Computed values

DFT-r2SCAN run on BaFe₂Al₉ in P6/mmm, manganese on the iron site, 1 in 4 finished: substitution energy = 0.21 eV
DFT-r2SCAN run on HfSi₃O₈ in Immm (remark: doubtful: the cell and its end members may not have kept one structure) finished: energy of mixing from HfO2 and SiO2 in the P42/mnm structure = 180.0 meV/atom
DFT-HSE06 run on CdInAlO₄ in Cm, neutral missing cadmium atom, under -1.6% of biaxial strain in the (11-20) plane (on the ordered crystal's own axes), 28-atom cell finished: theoretical widest gap near the Fermi level = 1.769 eV, theoretical gap between filled and empty levels = 0.722 eV, net spin moment of the cell = 2 μB, largest spin moment on one atom = 0.501 μB
DFT-r2SCAN run on BaPtSb in P6̄m2, neutral missing antimony atom, 24-atom cell, from the pure elements finished: formation energy = 3.00 eV
DFT-PBEsol run on Au in I4/mmm, lithium substitutional, under +1.6% of biaxial strain in the (001) plane, 1 in 27 (remark: doubtful: the k-mesh, or the interpolation on it, may be too coarse) finished: density of states within about 0.4 eV of the Fermi level = 0.266 states/eV per atom
PBE+D3(BJ) run on Bi₂OS₂ in P4/nmm, 2D sheet, 2 layers finished: ionization energy = 5.03 eV
PET-OMat-S (machine-learned potential) run on LaAu(010) slab in Cmcm, 11.4 Å film finished: surface energy = 0.55 J/m²
PBE+D3(BJ) run on ZrNbMo2S8 in P3m1, In substituting for Mo (site 2 of 2), 1 in 6 finished: substitution energy = 3.94 eV